DFT results

[r2SCAN] SnRuS in P21/c, monoclinic: states at the Fermi level per eV per atom of its element (Sn 5s) = 0.026, states at the Fermi level per eV per atom of its element (Sn 5p) = 0.30, states at the Fermi level per eV per atom of its element (Ru 4d) = 0.63, states at the Fermi level per eV per atom of its element (S 3p) = 0.25
[r2SCAN] Ba2ZnIn in P4/mmm, tetragonal: states at the Fermi level per eV per atom of its element (Ba 5d) = 0.61, states at the Fermi level per eV per atom of its element (Zn 3d) = 0.004, states at the Fermi level per eV per atom of its element (In 5s) = 0.039, states at the Fermi level per eV per atom of its element (In 5p) = 1.08
[r2SCAN] Sc2Pt2Ga3Si in Cm, monoclinic: states at the Fermi level per eV per atom of its element (Sc 3d) = 0.48, states at the Fermi level per eV per atom of its element (Pt 5d) = 0.12, states at the Fermi level per eV per atom of its element (Ga 4s) = 0.012, states at the Fermi level per eV per atom of its element (Ga 4p) = 0.15, states at the Fermi level per eV per atom of its element (Si 3p) = 0.12
[r2SCAN] BaCuIn4 in Pmma, orthorhombic: states at the Fermi level per eV per atom of its element (Ba 5d) = 0.38, states at the Fermi level per eV per atom of its element (Cu 3d) = 0.079, states at the Fermi level per eV per atom of its element (In 5s) = 0.086, states at the Fermi level per eV per atom of its element (In 5p) = 0.26
[r2SCAN] ScMgIn6 in P4/mmm, tetragonal: states at the Fermi level per eV per atom of its element (Sc 3d) = 1.14, states at the Fermi level per eV per atom of its element (In 5s) = 0.14, states at the Fermi level per eV per atom of its element (In 5p) = 0.31
[r2SCAN] V12Sn3Sb in Pmmm, orthorhombic: states at the Fermi level per eV per atom of its element (V 3d) = 0.72, states at the Fermi level per eV per atom of its element (Sn 5s) = 0.008, states at the Fermi level per eV per atom of its element (Sn 5p) = 0.087, states at the Fermi level per eV per atom of its element (Sb 5s) = 0.006, states at the Fermi level per eV per atom of its element (Sb 5p) = 0.067
[r2SCAN] La2RhPt9 in Cmmm, orthorhombic: states at the Fermi level per eV per atom of its element (La 5d) = 0.21, states at the Fermi level per eV per atom of its element (La 4f) = 0.058, states at the Fermi level per eV per atom of its element (Rh 4d) = 1.27, states at the Fermi level per eV per atom of its element (Pt 5d) = 0.60
[r2SCAN] BaIr3Si2 in P6/mmm, hexagonal: states at the Fermi level per eV per atom of its element (Ba 5d) = 0.18, states at the Fermi level per eV per atom of its element (Ir 5d) = 0.27, states at the Fermi level per eV per atom of its element (Si 3p) = 0.20
[r2SCAN] FrPtTl in C2/m, monoclinic: states at the Fermi level per eV per atom of its element (Pt 5d) = 0.29, states at the Fermi level per eV per atom of its element (Tl 6s) = 0.10, states at the Fermi level per eV per atom of its element (Tl 6p) = 0.72
[r2SCAN] ScMn2GeC in Cmcm, orthorhombic: states at the Fermi level per eV per atom of its element (Sc 3d) = 0.23, states at the Fermi level per eV per atom of its element (Mn 3d) = 0.54, states at the Fermi level per eV per atom of its element (Ge 4s) = 0.018, states at the Fermi level per eV per atom of its element (Ge 4p) = 0.17, states at the Fermi level per eV per atom of its element (C 2p) = 0.18
[r2SCAN] La2Cu4Sn3Ge in P-4m2, tetragonal: states at the Fermi level per eV per atom of its element (La 5d) = 0.50, states at the Fermi level per eV per atom of its element (La 4f) = 0.095, states at the Fermi level per eV per atom of its element (Cu 3d) = 0.12, states at the Fermi level per eV per atom of its element (Sn 5s) = 0.032, states at the Fermi level per eV per atom of its element (Sn 5p) = 0.39, states at the Fermi level per eV per atom of its element (Ge 4s) = 0.062
[r2SCAN] HfPt2Ag in P4/mmm: states at the Fermi level per eV per atom of its element (Hf 5d) = 0.33, states at the Fermi level per eV per atom of its element (Pt 5d) = 0.11, states at the Fermi level per eV per atom of its element (Ag 4d) = 0.021
[r2SCAN+rVV10] TiTaTe4 in P2/m, monoclinic: states at the Fermi level per eV per atom of its element (Ti 3d) = 1.25, states at the Fermi level per eV per atom of its element (Ta 5d) = 1.08, states at the Fermi level per eV per atom of its element (Te 5s) = 0.006, states at the Fermi level per eV per atom of its element (Te 5p) = 0.18
[r2SCAN] Cu2AsSeS2 in Cmc21, orthorhombic: states at the Fermi level per eV per atom of its element (Cu 3d) = 0.58, states at the Fermi level per eV per atom of its element (As 4s) = 0.11, states at the Fermi level per eV per atom of its element (As 4p) = 0.11, states at the Fermi level per eV per atom of its element (Se 4p) = 0.67, states at the Fermi level per eV per atom of its element (S 3p) = 0.58
[r2SCAN] Ti8ZnSb2 in C2/m, monoclinic: states at the Fermi level per eV per atom of its element (Ti 3d) = 0.79, states at the Fermi level per eV per atom of its element (Zn 3d) = 0.021, states at the Fermi level per eV per atom of its element (Sb 5s) = 0.013, states at the Fermi level per eV per atom of its element (Sb 5p) = 0.13
[r2SCAN] Y6AlS5 in C2/m: states at the Fermi level per eV per atom of its element (Y 4d) = 0.53, states at the Fermi level per eV per atom of its element (Al 3p) = 0.29, states at the Fermi level per eV per atom of its element (S 3p) = 0.069
[r2SCAN] Cu2PtGa in Pmmn, orthorhombic: states at the Fermi level per eV per atom of its element (Cu 3d) = 0.10, states at the Fermi level per eV per atom of its element (Pt 5d) = 0.25, states at the Fermi level per eV per atom of its element (Ga 4s) = 0.077, states at the Fermi level per eV per atom of its element (Ga 4p) = 0.34
[r2SCAN] ZrTiNb2 in P4mm: states at the Fermi level per eV per atom of its element (Zr 4d) = 1.08, states at the Fermi level per eV per atom of its element (Ti 3d) = 1.29, states at the Fermi level per eV per atom of its element (Nb 4d) = 1.07
[r2SCAN] ZrCo6Al5 in Cmmm, orthorhombic: states at the Fermi level per eV per atom of its element (Zr 4d) = 0.21, states at the Fermi level per eV per atom of its element (Co 3d) = 0.29, states at the Fermi level per eV per atom of its element (Al 3p) = 0.13
[r2SCAN] Pb2AuNpO8 in C2/m, monoclinic: states at the Fermi level per eV per atom of its element (Pb 6s) = 0.25, states at the Fermi level per eV per atom of its element (Pb 6p) = 0.017, states at the Fermi level per eV per atom of its element (Au 5d) = 0.15, states at the Fermi level per eV per atom of its element (Np 6d) = 0.021, states at the Fermi level per eV per atom of its element (Np 5f) = 0.33, states at the Fermi level per eV per atom of its element (O 2p) = 0.084
[r2SCAN] Ta5NbIr2 in P-4m2, tetragonal: states at the Fermi level per eV per atom of its element (Ta 5d) = 0.30, states at the Fermi level per eV per atom of its element (Nb 4d) = 0.39, states at the Fermi level per eV per atom of its element (Ir 5d) = 0.22
[r2SCAN] Tl3Mn2CrS6 in C2/m: states at the Fermi level per eV per atom of its element (Tl 6s) = 0.056, states at the Fermi level per eV per atom of its element (Tl 6p) = 0.14, states at the Fermi level per eV per atom of its element (Mn 3d) = 0.49, states at the Fermi level per eV per atom of its element (Cr 3d) = 0.22, states at the Fermi level per eV per atom of its element (S 3p) = 0.36
[r2SCAN] LaPtAuCd2 in I4mm, tetragonal: states at the Fermi level per eV per atom of its element (La 5d) = 0.89, states at the Fermi level per eV per atom of its element (La 4f) = 0.11, states at the Fermi level per eV per atom of its element (Pt 5d) = 0.19, states at the Fermi level per eV per atom of its element (Au 5d) = 0.066, states at the Fermi level per eV per atom of its element (Cd 4d) = 0.006
[r2SCAN] MgRh3B2 in P6/mmm, hexagonal: states at the Fermi level per eV per atom of its element (Rh 4d) = 0.22, states at the Fermi level per eV per atom of its element (B 2p) = 0.075